DFT results

Crystal, Space group, Functional, E_f [eV per atom], measured
SiO2, P21/c, MACE-MPA-0 (machine-learned potential), -3.0, "SiO2 (alpha quartz, P3121): formation enthalpy = -910.94 kJ/mol, or -3.1471 eV/atom"